Computed values

Within r2SCAN, RbRaAs (space group No. 216) is found to have a calculated density of 4.84 g/cm^3, a signed distance to the hull of all other phases (positive above) of 39 meV per atom and an E_coh of 2.53 eV/atom.
In experiments on Cr2CoGa (phase not stated), the saturation magnetisation is 0.0528 T (possibly incomplete atomic order). Cr2CoGa (space group No. 51) was studied in r2SCAN, where its largest atomic magnetic moment equals 2.48 Bohr magnetons, its saturation magnetisation μ_0M_s equals 0.01 T and its unsigned degree of spin polarisation at EF equals 5 %.
Within r2SCAN, Cu2MgO4 (space group No. 227) is found to have a calculated density of 5.01 g/cm^3, a signed distance to the hull of all other phases (positive above) of 24 meV per atom and an E_coh of 4.25 eV/atom.
Within r2SCAN+rVV10, Ag4PtSe3 (space group No. 14) is found to have a calculated density of 9.06 g/cm^3, a signed distance to the hull of all other phases (positive above) of 42 meV per atom and an E_coh of 3.53 eV/atom.